DFT results

K24Bi7AuCl48 (P-1, no. 2) by HSEsol → theoretical band gap including spin-orbit coupling 2.22 eV, mass per unit volume 2.96 g/cm3, energy above the lowest-energy combination of other phases 11 meV atom⁻¹
Cd7TlP16 (P1, no. 1) by r2SCANh → theoretical band gap including spin-orbit coupling 1.17 eV, mass per unit volume 4.36 g/cm3, energy above the lowest-energy combination of other phases 39 meV atom⁻¹
Sn32GeS7F48 (R3, no. 146) by HSE → theoretical band gap including spin-orbit coupling 1.13 eV
Cu4CdZnGe2O8 (P2/c, no. 13) by HSE → theoretical band gap including spin-orbit coupling 1.80 eV
GaNbSi22O48 (P1, no. 1) by HSE → theoretical band gap including spin-orbit coupling 5.74 eV
Ca26CdC27Se9 (P3m1) by B3LYP → theoretical band gap including spin-orbit coupling 2.32 eV, mass per unit volume 2.96 g/cm3, energy above the lowest-energy combination of other phases 116 meV atom⁻¹
CsAlAs2SeS4 (P1, no. 1), temperature: 300, carriers: electrons, doping: 19 by r2SCAN's bands with HSE06's correction to the gap (with spin-orbit coupling) → theoretical band gap including spin-orbit coupling 2.69 eV
Mg6Sn10IrSbO30 (Cm, no. 8) by HSE → theoretical band gap including spin-orbit coupling 1.25 eV, mass per unit volume 5.74 g/cm3, energy above the lowest-energy combination of other phases 70 meV atom⁻¹
Hf15Ti7WMoO48 (Cmm2) by r2SCANh → theoretical band gap including spin-orbit coupling 1.70 eV, mass per unit volume 7.96 g/cm3, energy above the lowest-energy combination of other phases 58 meV atom⁻¹
In15RhMo8O48 (Cmm2) by r2SCANh → theoretical band gap including spin-orbit coupling 1.45 eV, mass per unit volume 6.42 g/cm3
ZnIn2(P2S6)2 (P2, no. 3) by HSE → theoretical band gap including spin-orbit coupling 2.61 eV
Tl4Sr8AlNb10ReO40 (P4/m, no. 83) by r2SCANh → theoretical band gap including spin-orbit coupling 1.69 eV, mass per unit volume 5.96 g/cm3, energy above the lowest-energy combination of other phases 30 meV atom⁻¹
AuSc17Ga6O36 (P1, no. 1) by HSE → theoretical band gap including spin-orbit coupling 3.10 eV, mass per unit volume 4.73 g/cm3, energy above the lowest-energy combination of other phases 40 meV atom⁻¹
beta-GaS (P63/mmc) by HSE → theoretical band gap including spin-orbit coupling 2.67 eV [expt.: band gap = 2.5 eV]
La7Cu6RhO21 (R-3, no. 148) by HSE → theoretical band gap including spin-orbit coupling 1.15 eV
In12AlP13 (R3, no. 146) by HSE → theoretical band gap including spin-orbit coupling 1.53 eV, mass per unit volume 4.58 g/cm3, energy above the lowest-energy combination of other phases 4 meV atom⁻¹
Ca6C9H9I2Br10 (P-3, no. 147) by HSE → theoretical band gap including spin-orbit coupling 3.24 eV
Mg47Zn6OsN36 (P-6, no. 174) by HSE → theoretical band gap including spin-orbit coupling 1.15 eV
Gd8Si4O19 (P21, no. 4) by HSE → theoretical band gap including spin-orbit coupling 4.05 eV
Pb2PtHfSn2O12 (P2/c, no. 13) by HSEsol → theoretical band gap including spin-orbit coupling 1.79 eV, mass per unit volume 9.38 g/cm3, energy above the lowest-energy combination of other phases 55 meV atom⁻¹
Ba5Hf3C2O10 (Pmma) by HSE → theoretical band gap including spin-orbit coupling 3.69 eV
Ca6La5AuGa18O6S36 (P1, no. 1) by HSE → theoretical band gap including spin-orbit coupling 1.81 eV, mass per unit volume 3.78 g/cm3, energy above the lowest-energy combination of other phases 24 meV atom⁻¹
NiHf7O16 (C2/c) by HSE → theoretical band gap including spin-orbit coupling 2.68 eV
Ag8Cu7InAl16S32 (Cm, no. 8) by r2SCANh → theoretical band gap including spin-orbit coupling 1.80 eV, mass per unit volume 3.73 g/cm3, energy above the lowest-energy combination of other phases 71 meV atom⁻¹
CuMg2InW4O16 (P2/c, no. 13) by HSE → theoretical band gap including spin-orbit coupling 2.19 eV, mass per unit volume 7.43 g/cm3, energy above the lowest-energy combination of other phases 22 meV atom⁻¹
NaBa7MnMo7O32 (P-4, no. 81) by HSE → theoretical band gap including spin-orbit coupling 2.57 eV
Ca11HfC24 (C2/m, no. 12) by r2SCANh → theoretical band gap including spin-orbit coupling 1.09 eV, mass per unit volume 2.68 g/cm3, energy above the lowest-energy combination of other phases 131 meV atom⁻¹
La3ThW6O24 (P1, no. 1) by HSE → theoretical band gap including spin-orbit coupling 2.17 eV, mass per unit volume 6.90 g/cm3, energy above the lowest-energy combination of other phases 31 meV atom⁻¹
Nb7ReB8O32 (I-42m, no. 121) by r2SCANh → theoretical band gap including spin-orbit coupling 1.70 eV, mass per unit volume 5.64 g/cm3, energy above the lowest-energy combination of other phases 35 meV atom⁻¹
Dy15H4O15F11 (Cm, no. 8) by HSE (remark: 4f levels left out) → theoretical band gap including spin-orbit coupling 5.57 eV
ordered Ge0.0625Si0.9375 (P1, no. 1) by HSE → theoretical band gap including spin-orbit coupling 1.10 eV, mass per unit volume 2.53 g/cm3, energy above the lowest-energy combination of other phases 4 meV atom⁻¹
Ba4AgTa3O12 (R-3, no. 148) by HSE → theoretical band gap including spin-orbit coupling 3.44 eV